Computed values

* SrHOI (No. 12), at the lattice parameters of SrHOBr: GGA-PBEsol bulk modulus B 46 GPa